First-principles data

Within r2SCAN+rVV10, an Y₂Si₂O₇(110) [C2/m]/PbTiO₃(100) [P4mm] stack is found to have a work of separation of 1.50 J/m², a shortest distance across of 1.98 Å and an interface dipole of 0.266 eV.
Within r2SCAN+rVV10, an AlN(112̄0) [P6₃mc]/Li₂O(111) [Fm3̄m] stack is found to have a work of separation of 1.37 J/m², a shortest distance across of 1.81 Å and an interface dipole of 2.76 eV.
Fm-3m BaF2(110) on R-3m RbPrSe2(10-14), fit 2 was studied in r2SCAN+rVV10, where its work of separation equals 0.639 J/m², its shortest distance across equals 2.43 Å and its interface dipole equals -1.67 eV.
Within r2SCAN+rVV10, a ZnTe(100) [F4̄3m]/PbS(100) [Fm3̄m] stack is found to have a work of separation of 0.629 J/m², a shortest distance across of 2.36 Å and an interface dipole of 0.858 eV.